1. Na₂CdOsN₄ [I4̄2m]: r²SCAN volume per atom 15.7 A^3/atom
2. 1T-HfS₂: evGW0 from r²SCAN evGW0 direct band gap 3.27 eV
3. Li₉Sr₈MgGa₈Al₁₂Si₂N₃₁ [P1]: r²SCAN ΔE_f -1.07 eV/atom
4. (101̄0)-oriented LiLaNi surface [P6̄2m], spin polarisation off: r²SCAN electron work function 2.55 eV
5. (110)-oriented SrRhGe₃ surface [Cmmm]: r²SCAN electron work function 3.24 eV
6. Na₆SeS₅ [P31m]: r²SCAN+rVV10 ΔE_f -1.01 eV/atom
7. LiSrAs [P63/mmc]: r²SCAN+rVV10, without spin-orbit coupling, over all directions effective mass of electrons 0.45 m0
8. TbNiRhAs₂ [P4/nmm]: r²SCAN ΔE_f -0.95 eV/atom